[PBEsol] Ge6SSe3Te2 (P3m1), I substituting for Te (site 2 of 2), 1 in 6 (remark: doubtful: it relaxed to a cell whose proportions differ from the given one's by over 8%): substitution energy E_sub = 0.34 eV
[PBEsol] ringwoodite (magnesium orthosilicate), Sb replacing Mg, 1 out of 16: substitution energy E_sub = 7.42 eV
[BEEF-vdW] titanium diselenide (TiSe2), P replacing Se in a sheet, 1 out of 24 (remark: doubtful: it includes the strain energy of another functional's geometry): substitution energy E_sub = 1.46 eV
[HSE06] Zr5Te6 (P-3m1), Nb substituting for Zr (site 1 of 4), 1 in 15: substitution energy E_sub = 1.57 eV
[r2SCAN] pentavanadium trisilicide (V5Si3) (P63/mcm), Nb replacing vanadium (15-fold site), 1 out of 20 (remark: doubtful: the cells may be in different spin or electronic states, so their differences needn't come from the stated change): substitution energy E_sub = -0.25 eV
[PET-OMAD-S (machine-learned potential)] InSbTe2 (R3m), Bi replacing Te (site 1 of 2), 1 out of 14: substitution energy E_sub = 0.39 eV
[r2SCAN] chalcopyrite copper indium sulfide, As replacing Cu, 1 out of 8: substitution energy E_sub = 2.73 eV
[PBEsol+D3(BJ)] lanthanum diselenide (LaSe2) (C2/m), S replacing Se (next to 4 La and 1 Se), 1 out of 16 (remark: doubtful: it includes the strain energy of another functional's geometry): substitution energy E_sub = -0.56 eV
[r2SCAN+SOC] Y8As4P3S (R-3m), Sb replacing P, 1 out of 6 (remark: doubtful: it includes the strain energy of another functional's geometry): substitution energy E_sub = 1.43 eV
[GAM] beta-lutetium pyrosilicate, Cu replacing Si, 1 out of 6 (remark: doubtful: it includes the strain energy of another functional's geometry): substitution energy E_sub = 10.59 eV
[LDA] AlNa3As2 (Ibam), Sn replacing As, 1 out of 16 (remark: doubtful: it includes the strain energy of another functional's geometry): substitution energy E_sub = 1.99 eV
[LDA] ordered Sc0.5Ga0.25Al0.25N (P2/m), Cd replacing Al, 1 out of 4 (remark: doubtful: it includes the strain energy of another functional's geometry): substitution energy E_sub = 5.54 eV
[PBEsol] GaCoCuO4 (Imma), Ni replacing Co, 1 out of 4 (remark: not the ground state; doubtful): substitution energy E_sub = 0.60 eV
[r2SCAN+D3(BJ)-ATM] CuRbCs4O2Se (P4/mmm), Ba replacing Rb, 1 out of 4 (remark: doubtful: it includes the strain energy of another functional's geometry): substitution energy E_sub = -0.56 eV
[r2SCAN] Ta2Zn3O8 (C2/c), Cu replacing Zn (site 2 of 2), 1 out of 6: substitution energy E_sub = 2.44 eV
[MS-PBEl] Zn2Co3Ge2 (R-3m), Pd replacing Co (11-fold site), 1 out of 12 (remark: doubtful: it includes the strain energy of another functional's geometry): substitution energy E_sub = -0.49 eV